{"compound": "ZnMgO₂", "space_group": "R3m", "method": "r²SCAN", "formation enthalpy [eV per atom]": -2.23}
{"compound": "InCoSc₃", "space_group": "P6₃/mmc", "method": "WC", "remark": "doubtful: it includes the strain energy of another functional's geometry", "formation enthalpy [eV per atom]": -0.37}